Task: estimate the r2SCAN+rVV10 result for the etch step (*Si)SiCl3 → *SiCl + SiCl2(g) (SiCl2 leaving; once the site has reacted with 2 HCl) on Si(100)(2×1)-H, one H atop each dimer atom (periodic surface cell, 1.18 nm² in area) (remark: this method missed its lab check on barriers).
Answer: activation barrier 1.70 eV, reverse barrier (from the adsorbed products) 0.16 eV and overall barrier (largest rise from any state to a later one, desorption included) 1.93 eV

Q: What does HSE06-D3(BJ)//r2SCAN+rVV10 give for the reaction O-H* + Ru(EtCp)(dmpd) → O-Ru(dmpd)* + EtCpH (first ligand exchange; dmpd = 2,4-dimethylpentadienyl) on α-cristobalite SiO2(101) with 4.9 single silanols per nm² (1.63 nm² cell) (remark: r2SCAN+rVV10 missed its lab check on barriers)?
A: The activation barrier (from the adsorbed state) is 1.99 eV, the transition-state energy (relative to the separated reactants) is 0.83 eV, the reverse barrier (from the adsorbed products) is 0.71 eV and the overall barrier (largest rise from any state to a later one, desorption included) is 2.79 eV.